[rev-vdW-DF2] clean GaN(10-10) surface, ordered monolayer of the phosphonic acid C12H24F3O3P (R-PO(OH)2 → RPO3H* + H*, R = 12,12,12-trifluorododecyl, H* on a surface anion), grafting density 3.04 molecules/nm², 1 per simulation cell (remark: not checked against measurements; protons moved, so the layer isn't quite the equation's product): grafting energy per molecule from the vapour onto the ungrafted surface (favourable when negative) = -6.06 eV, reaction energy per unit area relative to the uncoated surface and gas-phase molecules (negative = favorable) = -18.4 eV/nm²
[BEEF-vdW on rev-vdW-DF2 geometries] clean Co(0001), ordered monolayer of the phosphonic acid C6H6F9O3P (R-PO(OH)2 → RPO3H* + ½ H2, R = 1H,1H,2H,2H-perfluorohexyl), grafting density 3.17 molecules/nm², 1 per simulation cell (remark: not checked against measurements): grafting energy per molecule from the vapour onto the ungrafted surface (favourable when negative) = -1.67 eV, work function of the bare surface = 5.14 eV
[optB88-vdW on rev-vdW-DF2 geometries] clean Ag(111), ordered monolayer of the sulfonic acid C8H18O3S (R-SO3H → RSO3* + ½ H2, R = octyl), grafting density 3.97 molecules/nm², 2 per simulation cell (remark: not checked against measurements): grafting energy per molecule from the vapour onto the ungrafted surface (favourable when negative) = -1.79 eV
[rev-vdW-DF2] bare β-Mo2N(001), ordered monolayer of the thiol C4H10S (R-SH → RS* + ½ H2, R = butyl), 3.69 molecules per nm², 2 per cell (remark: not checked against measurements; r2SCAN+rVV10's magnetism here may be an artefact; the uncoated surface has a lower, rebuilt form): grafting energy per molecule from the vapour onto the ungrafted surface (favourable when negative) = -2.43 eV, reaction energy per unit area relative to the uncoated surface and gas-phase molecules (negative = favorable) = -9.0 eV/nm²
[BEEF-vdW on rev-vdW-DF2 geometries] pristine m-ZrO2(-111), ordered monolayer of the phosphonic acid C11H26NO3P (R-PO(OH)2 → RPO3H* + H*, R = 11-aminoundecyl, H* on a surface anion), grafting density 4.51 molecules/nm², 2 per simulation cell (remark: not checked against measurements; a proton has passed between the heads, so the equation gives their average form): grafting energy per molecule from the vapour onto the ungrafted surface (favourable when negative) = -2.55 eV
[r2SCAN+rVV10 on rev-vdW-DF2 geometries] bare Ir(111), ordered monolayer of the phosphonic acid C11H25O4P (R-PO(OH)2 → RPO3H* + ½ H2, R = 11-hydroxyundecyl), 3.93 molecules per nm², 1 per cell (remark: not checked against measurements; a thicker slab probably binds a little more strongly): grafting energy per molecule from the vapour onto the ungrafted surface (favourable when negative) = -2.48 eV
[r2SCAN+rVV10 on rev-vdW-DF2 geometries] clean TiO2 anatase (101), ordered monolayer of the thiol C6HF5S (R-SH → RS* + H*, R = pentafluorophenyl, H* on a surface anion), grafting density 3.45 molecules/nm², 2 per simulation cell (remark: not checked against measurements): grafting energy per molecule from the vapour onto the ungrafted surface (favourable when negative) = -1.20 eV
[optB88-vdW on rev-vdW-DF2 geometries] bare Al(111), ordered monolayer of the alcohol C10H5F17O (R-OH → RO* + ½ H2, R = 1H,1H,2H,2H-perfluorodecyl), 2.9 molecules per nm², 1 per cell (remark: not checked against measurements; a thicker slab binds a little more weakly): grafting energy per molecule from the vapour onto the ungrafted surface (favourable when negative) = -2.30 eV
[rev-vdW-DF2] bare tetragonal SrTiO3(001), TiO2-ended, ordered monolayer of the phosphonic acid C18H39O3P (R-PO(OH)2 → RPO3H* + H*, R = octadecyl, H* on a surface anion), grafting density 4.95 molecules/nm², 3 per simulation cell (remark: not checked against measurements): grafting energy per molecule from the vapour onto the ungrafted surface (favourable when negative) = -3.84 eV, reaction energy per unit area relative to the uncoated surface and gas-phase molecules (negative = favorable) = -19.0 eV/nm²
[rev-vdW-DF2] bare Au(111), ordered monolayer of the carboxylic acid C8H8O2 (R-COOH → RCOO* + ½ H2, R = benzyl), 3.92 molecules per nm², 2 per cell (remark: not checked against measurements; without the herringbone reconstruction): grafting energy per molecule from the vapour onto the ungrafted surface (favourable when negative) = -0.19 eV, reaction energy per unit area relative to the uncoated surface and gas-phase molecules (negative = favorable) = -0.8 eV/nm², work function of the bare surface = 5.50 eV
[BEEF-vdW on rev-vdW-DF2 geometries] clean β-Ga2O3 (010) surface, ordered monolayer of the alcohol C8H18O (R-OH → RO* + H*, R = octyl, H* on a surface anion), grafting density 2.91 molecules/nm², 2 per simulation cell (remark: not checked against measurements; the uncoated surface has a lower, rebuilt form; includes a rearrangement of the surface): grafting energy per molecule from the vapour onto the ungrafted surface (favourable when negative) = -2.18 eV
[r2SCAN+rVV10 on rev-vdW-DF2 geometries] bare ZnO(10-10) in the wurtzite structure, ordered monolayer of the amine C6H7N (R-NH2 → RNH2*, R = phenyl), grafting density 2.39 molecules/nm², 2 per simulation cell (remark: not checked against measurements): grafting energy per molecule from the vapour onto the ungrafted surface (favourable when negative) = -1.83 eV
[rev-vdW-DF2] clean α-Al2O3(1-102) surface, ordered monolayer of the sulfonic acid C8H18O3S (R-SO3H → RSO3* + H*, R = octyl, H* on a surface anion), grafting density 4.11 molecules/nm², 1 per simulation cell (remark: not checked against measurements): grafting energy per molecule from the vapour onto the ungrafted surface (favourable when negative) = -3.98 eV, reaction energy per unit area relative to the uncoated surface and gas-phase molecules (negative = favorable) = -16.3 eV/nm²
[rev-vdW-DF2] clean Rh(111), ordered monolayer of the carboxylic acid C12H24O2 (R-COOH → RCOO* + ½ H2, R = undecyl), grafting density 5.36 molecules/nm², 1 per simulation cell (remark: not checked against measurements): grafting energy per molecule from the vapour onto the ungrafted surface (favourable when negative) = -1.65 eV, reaction energy per unit area relative to the uncoated surface and gas-phase molecules (negative = favorable) = -8.9 eV/nm², work function of the bare surface = 5.46 eV
[optB88-vdW on rev-vdW-DF2 geometries] clean Ni(111), ordered monolayer of the thiol C11H25NS (R-SH → RS* + ½ H2, R = 11-aminoundecyl), grafting density 4.81 molecules/nm², 1 per simulation cell (remark: not checked against measurements): grafting energy per molecule from the vapour onto the ungrafted surface (favourable when negative) = -2.93 eV
[r2SCAN+rVV10 on rev-vdW-DF2 geometries] bare RuAl(110), ordered monolayer of the carboxylic acid C8H8O2 (R-COOH → RCOO* + ½ H2, R = benzyl), 3.99 molecules per nm², 2 per cell (remark: not checked against measurements; r2SCAN+rVV10's magnetism here may be an artefact): grafting energy per molecule from the vapour onto the ungrafted surface (favourable when negative) = -1.91 eV, work function of the bare surface = 4.81 eV